RbInTe2 (I4/mcm), (110) surface | r²SCAN+rVV10 (remark: may be polar) | γ_surf: 0.76 J/m^2
NdNiGa (Pnma, no. 62) | r2SCAN | E_f: -0.58 eV per atom